amorphous InGaZnO4 of low density (5.53 g/cm³), O atom (bonded to 2 Ga and 1 Zn; 2.88 Å from the defect) at an O vacancy holding one H (charge -1; as H on metal; the missing O was bonded to 4 In; nearest metals In at 1.9 Å, In at 2.0 Å, In at 2.5 Å, In at 2.7 Å and Ga at 3.6 Å) by LAK on r²SCAN geometries (remark: such values missed their lab check; a learned potential made the glass; metals trap two of the electrons, and in HSE06 such forms are almost never as stable as charge +1; includes a lasting rearrangement of the glass) => quadrupole coupling C_Q of ¹⁷O 5.56 MHz
amorphous indium zinc oxide with an atomic In:Zn ratio of 1:3, O atom (bonded to 1 In and 3 Zn at 1.95 to 2.15 Å), no defects, quench #4 by HSE06 on r²SCAN geometries (remark: such values missed their lab check; a learned potential made the glass; the sign means little, as η is near 1) => quadrupole coupling C_Q of ¹⁷O 2.08 MHz